DFT results

monoclinic Cl2F2V [#13], at 6 GPa
functional: rVV10
remark: doubtful: two programs disagree under rVV10
DOS near EF (about ±0.2 eV): 0.627 states/eV per atom

tetragonal AgCuHgPbTe4 [#82]
functional: DFT-LDA
DOS near EF (about ±0.2 eV): 0.231 states/eV per atom

cubic InZr3 [#223]
functional: r²SCAN-L
DOS near EF (about ±0.2 eV): 1.132 states/eV per atom

tetragonal Al2GaZr [#139]
functional: HSE06 hybrid DFT
DOS near EF (about ±0.2 eV): 0.257 states/eV per atom
average Fermi velocity: 8.062 10⁵ m/s

ReB2-type ruthenium diboride
functional: DFT (PBEsol)
DOS near EF (about ±0.2 eV): 0.352 states/eV per atom
direction-averaged Drude plasma frequency: 3.582 eV
in-plane Drude plasma frequency: 2.084 eV
ħω_p,c: 5.460 eV
bulk resistivity × MFP, directional mean: 15.29 10⁻¹⁶ Ω m²
ρλ figure of merit for basal-plane transport: 31.14 10⁻¹⁶ Ω m²

cubic AgAuCaLa [#216]
functional: DFT (PBEsol)
DOS near EF (about ±0.2 eV): 0.728 states/eV per atom
average Fermi velocity: 4.507 10⁵ m/s
G_Hill: 22.41 GPa
Young's modulus E in the Hill approximation: 60.01 GPa
elastic tensor component C11: 87.07 GPa
elastic tensor component C12: 49.63 GPa

monoclinic HfSi2Ti2Zr [#8]
functional: r²SCAN+SOC
DOS near EF (about ±0.2 eV): 0.439 states/eV per atom

cubic IrPdSi [#216]
functional: SCAN
DOS near EF (about ±0.2 eV): 0.316 states/eV per atom
average Fermi velocity: 9.582 10⁵ m/s

rhombohedral GeSbTe3 [#160], -1.6% uniaxial strain along [1-100]
functional: r2SCAN meta-GGA
DOS near EF (about ±0.2 eV): 0.446 states/eV per atom

rhombohedral AsIn5N2P2 [#160]
functional: HSE06 hybrid DFT
DOS near EF (about ±0.2 eV): 0.060 states/eV per atom

Ca2RhAuN [P4/mmm]
functional: DFT (PBEsol)
DOS near EF (about ±0.2 eV): 0.381 states/eV per atom
G_Hill: 46.93 GPa
Young's modulus E in the Hill approximation: 119.9 GPa
elastic tensor component C11: 137.0 GPa
elastic tensor component C12: 28.51 GPa
elastic tensor component C13: 50.42 GPa

tetragonal CdPtW [#129], +1.5% biaxial strain in the (001) plane
functional: SG4
DOS near EF (about ±0.2 eV): 0.497 states/eV per atom
strain-induced change in total energy: 8.847 meV per atom
average in-plane stress (σxx + σyy)/2 (tensile > 0): 5.288 GPa

RuPt [P4/mmm], +4.5% shear strain between [100] and [001]
functional: GAM
DOS near EF (about ±0.2 eV): 1.611 states/eV per atom
average Fermi velocity: 4.141 10⁵ m/s
strain-induced change in total energy: 19.95 meV per atom
shear stress: 9.590 GPa

trigonal CGe6Si [#156], +0.75% biaxial strain in the (0001) plane
functional: DFT (PBEsol)
DOS near EF (about ±0.2 eV): 0.100 states/eV per atom
strain-induced change in total energy: 1.267 meV per atom
average in-plane stress (σxx + σyy)/2 (tensile > 0): 1.348 GPa

rhombohedral CInZr2 [#166]
functional: DFT (PBEsol)
DOS near EF (about ±0.2 eV): 0.296 states/eV per atom
average Fermi velocity: 5.248 10⁵ m/s
G_Hill: 81.53 GPa
Young's modulus E in the Hill approximation: 201.5 GPa
elastic tensor component C11: 267.4 GPa
elastic tensor component C12: 62.57 GPa

tetragonal In3Ti [#139]
functional: r²SCAN+SOC
DOS near EF (about ±0.2 eV): 0.485 states/eV per atom